Computed values

MgPt6Al in P4/mmm, #123 was studied in r2SCAN, where its Pt-5d N(EF) per eV per Pt atom equals 0.81 and its Al-3p N(EF) per eV per Al atom equals 0.11. Ba2YF7 in P21/c, #14 was studied in r2SCAN, where its effective mass of electrons equals 0.66 m0. Within r2SCAN, NbNiCu in P-6m2, #187 is found to have an atomic volume of 13.1 Å³ per atom. Within r2SCAN, Sc8Ag2Sn in C2/m, #12 is found to have a mean Bader atomic volume of scandium of 16.6 Å3, a mean Bader atomic volume of silver of 35.1 Å3 and a mean Bader atomic volume of tin of 42.6 Å3. BaCu2Si2 in Cmcm, #63 was studied in r2SCAN, where its Cu NQCC (absolute value) equals 15.6 MHz, its position of the highest-frequency peak in the copper NQR spectrum equals 7.90 MHz, its Vzz at the Si nucleus equals -2.12 ×10²¹ V/m² and its quadrupole asymmetry parameter for silicon equals 0.82. Within r2SCAN, ScPd3In2 in P-3m1, #164 is found to have an electronic density of states at the Fermi level N(EF) of 0.43 per eV per atom. Eu2H2ICl in P4mm, #99 was studied in r2SCAN, where its magnitude of the spin contribution to the europium magnetic moment in the presence of SOC equals 6.68 μB and its net spin moment with SOC equals 13.96 μB per formula unit. Na2Mg2WO6 in C2/m, #12 was studied in r²SCAN shifted to the HSE06 gap, where its refractive index extrapolated to infinite wavelength equals 1.87, its electronic dielectric constant equals 3.50, its real refractive index (589 nm) equals 1.92, its long-wavelength birefringence equals 0.100, its birefringence at 589 nm equals 0.111 and its reciprocal dispersive power equals 27. Na3Cu(CO3)(PO4) in P21/m, #11 was studied in r2SCAN, where its hole effective mass along [100] equals 2.6 m0 and its hole mass along the b-axis equals 9.6 m0. The 237Np Mössbauer spectrum of Na3Pb2NpS6 in C2/m was studied in r2SCAN, where its Np Mössbauer shift δ (w.r.t. NpAl2) equals -19 mm/s. RbK2TlBr4 in P2/m, #10 was studied in HSE06, where its computed E_gap equals 4.65 eV. Mg7Bi5 in C2/m was studied in r²SCAN+rVV10, where its real dielectric function ε1(633 nm) equals 16 and its absorptive part ε2 of the complex permittivity for 633 nm light equals 8.4. Within r²SCAN shifted to the HSE06 gap, CrAmOS2 in C2/m is found to have a refractive index extrapolated to infinite wavelength of 3.05, an electronic dielectric constant of 9.32, a real refractive index (589 nm) of 3.45, a long-wavelength birefringence of 0.420, a birefringence at 589 nm of 0.480 and a photon energy hν at the 1 per micron onset of direct absorption of 1.56 eV. Within r2SCAN, Y3Sc7Ir4 in C2/m, #12 is found to have a computed E_gap of 0.00 eV. Ti8Sb in I4/mmm, #139 was studied in r2SCAN (remark: metallic, and in good metals electrons carry most of the heat), where its B/G ratio equals 2.55, its speed of longitudinal sound waves equals 5.80 km/s, its speed of sound (transverse waves) equals 2.94 km/s, its average elastic wave velocity vm equals 3.30 km/s, its Debye temperature equals 378 K and its glass limit of κ_lat equals 0.96 W m⁻¹ K⁻¹. C18H15AgN4O4 in P-1, #2 was studied in r²SCAN+rVV10, where its electron DOS effective mass equals 11 m0, its NC (300 K) equals 9.4e+20 cm^-3, its CB1–CB2 separation equals 0.11 eV, its hole effective mass equals 11 m0, its effective hole mass for density of states calculations equals 7.6 m0 and its hole effective density of states (Nv) at room temperature equals 5.3e+20 cm^-3.